Computed values

DFT (r2SCAN) run on PtCs2F6 (Fm-3m, No. 225) finished: shear modulus = 7.3 GPa, Young's modulus = 19.2 GPa, Poisson ratio = 0.31, density = 5.18 g/cm³, hydrostatic bulk modulus = 17.2 GPa, universal anisotropy index = 0.00
DFT (r2SCAN) run on Zn2AuSr2 (Amm2, No. 38) finished: absorption of a small sphere in water (400 to 700 nm) = 32 μm²/μm³, absorption of a small sphere in water (700 to 1350 nm) = 7.0 μm²/μm³
r2SCAN+U run on U2CeO6 (Immm, No. 71) finished: interband ε2 (3 eV) = 0.45, interband ε2 (5 eV) = 3.8
DFT (r2SCAN) run on Al3ScYSi2 (Cm, No. 8) finished: mean interband ε2 from 800 to 2500 nm = 33
r2SCAN+rVV10 run on Cs2GdHoSe4 (P-3m1) finished: electron density of states mass = 1.0 m_e, effective density of conduction states at 300 K = 2.6e+19 per cm³, distance to the next conduction band of its spin = 0.02 eV, hole mass = 0.97 m_e, hole density of states mass = 2.9 m_e, effective density of valence states at 300 K = 1.2e+20 per cm³
r2SCAN+rVV10 shifted to the HSE06 gap run on C16H36Ag2N8O8 (P-1, No. 2) finished: refractive index at long wavelengths = 1.64, electronic permittivity = 2.69, refractive index at 589 nm = 1.66, birefringence at long wavelengths = 0.060, birefringence at 589 nm = 0.064, Abbe number = 57
DFT (r2SCAN) run on Sc4Rh2PdIn (R-3m) finished: nearest neighbours (Sc–Pd) = 2.74 Å, nearest neighbours (Sc–Rh) = 2.79 Å, nearest neighbours (Sc–In) = 2.92 Å
DFT (r2SCAN) run on HfCo4Ir (F-43m) finished: colour CIELAB (L*) = 78, colour CIELAB (a*) = 6, colour CIELAB (b*) = -2, colour CIELAB (C*) = 6
hybrid DFT (HSE06) run on LaNaSe2 (R-3m, No. 166) finished: calculated least direct gap = 3.41 eV, calculated band gap with spin-orbit coupling = 2.74 eV
DFT (r2SCAN) run on InCuLiF6 (P42nm, No. 102) finished: electron density of states mass = 18 m_e, effective density of conduction states at 300 K = 2e+21 per cm³, distance to the next conduction band of its spin = 0.00 eV, hole density of states mass = 42 m_e, effective density of valence states at 300 K = 6.8e+21 per cm³, distance to the next valence band of its spin = 0.00 eV
DFT (r2SCAN) run on Fe3VSc2 (P63/mmc, No. 194) finished: log moment slope with log volume = 1.48, hydrostatic bulk modulus = 96.3 GPa
r2SCAN shifted to the HSE06 gap run on CsSbO2 (C2/c, No. 15) finished: refractive index at long wavelengths = 1.87, electronic permittivity = 3.50, refractive index at 589 nm = 1.93, birefringence at long wavelengths = 0.140, birefringence at 589 nm = 0.158, Abbe number = 20